compound & symmetry & system & theory & remark & result & experiment \\
\hline
hexagonal Zr$_{4}$GaSnC$_{2}$ & P$\bar{6}$m2, No. 187 & - & DFT (LDA) & - & DOS near E$_{F}$ (about ±0.2 eV) 0.304 states/eV per atom & - \\
copper sulfate & - & neutral Cu vacancy in a sheet, 24-atom cell & WC & - & electron affinity (EA) 7.3 eV & - \\
Hg8S6TeSe & Pm & - & hybrid DFT (HSE06) & doubtful: it includes the strain energy of another functional's geometry & mixing energy relative to Hg$_{4}$S$_{3}$Se and Hg$_{4}$S$_{3}$Te in the Pmn21 structure 1.836 meV atom⁻¹ & - \\
Zr6BI12 & R-3 & - & BEEF-vdW & - & DOS near E$_{F}$ (about ±0.4 eV) 0.178 states/eV per atom & - \\
roquesite (copper indium sulfide) & - & Ta at the In position, 1 in 8 & hybrid DFT (HSE06) & doubtful: it includes the strain energy of another functional's geometry & substitution energy E$_{sub}$ 1.1 eV & - \\
triclinic Ni$_{6}$AgCu & P$\bar{1}$, No. 2 & - & DFT-PBEsol & doubtful: it relaxed to a cell whose proportions differ from the given one's by over 8% & DOS near E$_{F}$ (about ±0.4 eV) 1.362 states/eV per atom; spin polarisation of the electronic states near the Fermi level -55.23 %; maximum spin magnetic moment on a single atom 0.558 μB & - \\
NaLuPd6O8 & Pm-3 & neutral Na-on-Pd antisite, 32-atom cell, from the pure elements & DFT (r2SCAN) & - & ΔE$_{f}$ -1.4 eV & - \\
monoclinic CsAuSe$_{3}$ & C2/c, No. 15 & (100) surface, 9.1 Å film & HISS & - & electron affinity (EA) 3.0 eV & - \\
rhombohedral silver aluminum selenide & R$\bar{3}$m, No. 166 & neutral Se vacancy, 28-atom cell & hybrid DFT (HSE06) & - & calculated largest energy gap near the Fermi level 1.013 eV; calculated energy gap between occupied and unoccupied states 1.013 eV & undoped AgAlSe2 (chalcopyrite, I-42d): band gap = 2.55 eV \\
Ta$_{5}$Mo$_{2}$ & - & slab model of the (0001) surface, about 13 Å thick ({111} on the underlying cubic axes), with W for the outermost Ta & DFT-PBEsol & - & mean NN distance 2.643 Å; geometric thickness (center to center of the outermost atoms) 11.35 Å; shortest interatomic distance between a substituted site and the remainder of the film 2.478 Å & - \\
orthorhombic YPtAl & Pnma, No. 62 & (010) surface, 8.7 Å film & MACE-MPA-0 (machine-learned potential) & - & E$_{surf}$ 1.3 J m-2 & - \\
TaSn2PtSe8 & Pm & neutral Se vacancy (site 6 of 8), 36-atom cell & rVV10 & - & DOS near E$_{F}$ (about ±0.4 eV) 0.266 states/eV per atom & - \\
rhombohedral MgCu$_{5}$ & R32, No. 155 & (10$\bar{1}$0) surface, 3.9 Å film & DFT-PBEsol & - & DOS near E$_{F}$ (about ±0.2 eV) 0.381 states/eV per atom & - \\
TlCuSe & P4/nmm & - & rev-vdW-DF2 & - & calculated energy gap between occupied and unoccupied states 0.033 eV & - \\
BaSrCuSb & F-43m & - & hybrid DFT (HSE06) & - & onset energy of strong light absorption (abs. coeff. 10/μm) 0.945 eV; R(589 nm) 36.54 %; refractive index n (λ = 589 nm) 3.117; imaginary part of the refractive index at 589 nm 1.643; refractive index n (λ = 193 nm) 0.849; imaginary part of the refractive index at 193 nm 1.600 & - \\
HfZr4MoN6 & Pm & neutral Mo-on-Zr antisite (site 2 of 4), 24-atom cell & hybrid DFT (HSE06) & - & DOS near E$_{F}$ (about ±0.4 eV) 0.347 states/eV per atom & - \\
rhombohedral Mn$_{2}$SSe$_{2}$ & R$\bar{3}$m, No. 166 & 2D sheet, 2 layers & rVV10 & - & cleavage energy 0.5 J m-2 & - \\
monoclinic BaMgSiS$_{4}$ & P2$_{1}$/m, No. 11 & Al at the Mg position, 1 in 4 & hybrid DFT (HSE06) & - & substitution energy E$_{sub}$ 2.5 eV & - \\
cubic PbF$_{3}$ & Fm$\bar{3}$m, No. 225 & (001) surface, 9.0 Å film & hybrid DFT (HSE06) & - & electron affinity (EA) 5.2 eV & - \\
rhombohedral Ga$_{4}$N$_{3}$P & R3m, No. 160 & (11$\bar{2}$0) surface, 8.3 Å film & BEEF-vdW & - & calculated band gap 0.5 eV & - \\
monoclinic ordered Mg$_{0.375}$Cd$_{0.625}$Te & Pm, No. 6 & neutral Mg vacancy (site 1 of 3), 32-atom cell & DFT (LDA) & - & calculated largest energy gap near the Fermi level 0.934 eV; calculated energy gap between occupied and unoccupied states 0.000 eV & - \\
trigonal SnZnSSe & P3m1, No. 156 & 2D sheet, 2 layers & rVV10 & doubtful & IP 5.2 eV & - \\
monoclinic Ti$_{5}$VC$_{3}$N$_{3}$ & Pm, No. 6 & neutral N vacancy (next to 5 Ti and 1 V), 24-atom cell & DFT (r2SCAN) & - & DOS near E$_{F}$ (about ±0.4 eV) 0.356 states/eV per atom & - \\
tetragonal B$_{3}$N$_{2}$As & I$\bar{4}$m2, No. 119 & (100) surface, 7.1 Å film & DFT-PBEsol & doubtful & work function φ 4.0 eV & - \\
Ag2SiSTe2 & Cmc21 & - & hybrid DFT (HSE06) & - & calculated band gap 1.4 eV & - \\
orthorhombic copper(II) selenide & Cmcm, No. 63 & I at the Se position (4-fold site), 1 in 18 & DFT-PBEsol & - & DOS near E$_{F}$ (about ±0.4 eV) 0.380 states/eV per atom & - \\
tetragonal Mg$_{8}$Bi & I4/mmm, No. 139 & neutral Mg vacancy (next to 2 Bi and 10 Mg), 72-atom cell & SG4 & doubtful & DOS near E$_{F}$ (about ±0.4 eV) 0.404 states/eV per atom & - \\
tetragonal TiAgAl$_{2}$ & I$\bar{4}$m2, No. 119 & (100) surface, 5.8 Å film & r2SCAN+SOC & - & work function φ 4.1 eV & - \\
monoclinic IrPt$_{3}$Ge$_{4}$ & Pm, No. 6 & neutral Ge vacancy (next to 2 Ge, 1 Ir and 5 Pt), 32-atom cell, from the pure elements & hybrid DFT (HSE06) & doubtful: it includes the strain energy of another functional's geometry & ΔE$_{f}$ 1.8 eV & - \\
trigonal ordered In$_{0.5}$Ga$_{0.5}$P$_{0.25}$Sb$_{0.75}$ & P3m1, No. 156 & (11$\bar{2}$0) surface, 8.7 Å film & DFT (r2SCAN) & - & mean NN distance 2.572 Å; z$_{max}$ − z$_{min}$ of the slab's atomic positions 7.593 Å; shortest interatomic contact 2.287 Å & - \\
orthorhombic TiVO$_{4}$ & Pmma, No. 51 & (110) surface, 7.9 Å film & DFT-PBEsol & - & total magnetic moment per atom 0.2 μB/atom & - \\
monoclinic Cd$_{2}$ZnS$_{2}$Te & Cm, No. 8 & - & PET-OMat-S (machine-learned potential) & - & frequency of the lowest Γ-point optical mode (negative values denote imaginary frequencies) 40.85 1/cm & - \\